Calculated properties

Calculations on an In atom (bonded to 6 O; 2.69 Å from the defect) at interstitial H (charge -1; as H on metal; nearest metals Ga at 1.6 Å, In at 2.0 Å, Ga at 2.7 Å, In at 2.7 Å and Ga at 3.3 Å) in a-InGaO (In:Ga = 1:1) with HSE06 on r2SCAN geometries (remark: such values missed their lab check, which had only other elements; a learned potential made the glass; usually not the lowest form at this charge) yield a quadrupole coupling C_Q of ¹¹⁵In of 195 MHz.
Calculations on an In atom (bonded to 6 O; 3.32 Å from the defect) at interstitial H (charge +1; as a hydroxyl; nearest metals In at 2.6 Å, In at 2.6 Å, In at 2.6 Å, In at 2.8 Å and Zn at 2.8 Å) in a-InZnO (In:Zn = 5:1) with HSE06 on r2SCAN geometries (remark: such values missed their lab check, which had only other elements; a learned potential made the glass; includes a lasting rearrangement of the glass) yield a quadrupole coupling C_Q of ¹¹⁵In of -119 MHz.